First-principles data

According to DD-r²SCANH with spin-orbit coupling, GaAlN2 (P3m1) has an energy by which the lowest direct gap exceeds the band gap with the DD-r2SCANH functional of 0.00 eV.

According to DD-r²SCANH with spin-orbit coupling, bismuth niobate (BiNbO4) (Pnna) has an energy by which the lowest direct gap exceeds the band gap with the DD-r2SCANH functional of 0.09 eV.

At the DD-r²SCANH with spin-orbit coupling level, Y2OS2 (P2_1/c) shows an energy by which the lowest direct gap exceeds the band gap with the DD-r2SCANH functional of 0.11 eV.

At the DD-r²SCANH with spin-orbit coupling level, Mg5SeS4 (I4/mmm) shows an energy by which the lowest direct gap exceeds the band gap with the DD-r2SCANH functional of 0.14 eV.

According to DD-r²SCANH with spin-orbit coupling, wurtz-kesterite Li2ZnSnS4 has an energy by which the lowest direct gap exceeds the band gap with the DD-r2SCANH functional of 0.00 eV.

At the DD-r²SCANH with spin-orbit coupling level, MgCdGe2P4 (I-4) shows an energy by which the lowest direct gap exceeds the band gap with the DD-r2SCANH functional of 0.01 eV.

At the DD-r²SCANH with spin-orbit coupling level, Ag3NSeO3 (R3c) shows an energy by which the lowest direct gap exceeds the band gap with the DD-r2SCANH functional of 0.10 eV.

According to DD-r²SCANH with spin-orbit coupling, Hg2Mo2O7 (P-1) has an energy by which the lowest direct gap exceeds the band gap with the DD-r2SCANH functional of 0.00 eV.

According to DD-r²SCANH with spin-orbit coupling, Al2GeTe (I-42d) has an energy by which the lowest direct gap exceeds the band gap with the DD-r2SCANH functional of 0.00 eV.

At the DD-r²SCANH with spin-orbit coupling level, NbSbO4 (Pbcn) shows an energy by which the lowest direct gap exceeds the band gap with the DD-r2SCANH functional of 0.00 eV.

At the DD-r²SCANH with spin-orbit coupling level, tetragonal BaTiO3 (P4mm) shows an energy by which the lowest direct gap exceeds the band gap with the DD-r2SCANH functional of 0.47 eV.

According to DD-r²SCANH, rhombohedral NdOF (R-3m) (remark: 4f levels left out) has an energy by which the lowest direct gap exceeds the band gap with the DD-r2SCANH functional of 0.00 eV.

At the DD-r²SCANH with spin-orbit coupling level, Ca3SbBO3 (P63/mmc) shows an energy by which the lowest direct gap exceeds the band gap with the DD-r2SCANH functional of 0.42 eV.

According to DD-r²SCANH with spin-orbit coupling, platinum diselenide (PtSe2) (R-3m) has an energy by which the lowest direct gap exceeds the band gap with the DD-r2SCANH functional of 0.48 eV.

According to DD-r²SCANH with spin-orbit coupling, BaAs2P (C2/m) has an energy by which the lowest direct gap exceeds the band gap with the DD-r2SCANH functional of 0.45 eV.

According to DD-r²SCANH, zinc-blende AlP (F-43m) has an energy by which the lowest direct gap exceeds the band gap with the DD-r2SCANH functional of 2.05 eV.